Calculated properties

ordered CdGa4P4Se0.5S0.5 in Pm
functional: HSE12s
remark: doubtful: it includes the strain energy of another functional's geometry
CdGa4P4S–CdGa4P4Se mixing energy (R3m endmembers as reference): 0.286 meV/atom